Simulation summary

W(110) + 0.9 F nm⁻² (terrace), etch step *WOF + *F → WOF2(g) (the W is an adatom, and takes F from the terrace), 1.13 nm² surface cell; RPBE//r2SCAN+rVV10 (remark: not checked against measurements); reaction energy (to the adsorbed products, before desorption) 0.72 eV; reaction energy (to the adsorbed product in its lowest form found) 0.27 eV
amorphous InGaZnO4 (cooled at 3 K/ps), O atom (bonded to 2 Ga and 1 Zn; 2.79 Å from the defect) at an O vacancy holding two H (charge 0; as two H on metals; the missing O was bonded to 1 In, 1 Ga and 2 Zn; nearest metals Ga at 1.9 Å, Zn at 2.2 Å, In at 2.4 Å, Zn at 2.5 Å and Ga at 3.5 Å); HSE06 on r2SCAN geometries (remark: such values missed their lab check; a learned potential made the glass); quadrupole coupling C_Q of ¹⁷O 4.89 MHz
gas-phase dissociation RhCp(CO)(PH3)⁻ → Rh(CO)(PH3) + Cp⁻; ωB97M-V//ωB97X-D3(BJ) (remark: not checked against measurements); dissociation energy at 0 K 1.81 eV
Li2AuSn [F-43m, no. 216], r²SCAN geometry; LAK + Boltzmann transport with a constant relaxation time (remark: the same calculation in r2SCAN missed its lab check on Hall coefficients for a constant mean free path); ordinary weak-field Hall coefficient at 295 K (negative if electron-like) 2.21 ×10⁻¹⁰ m³/C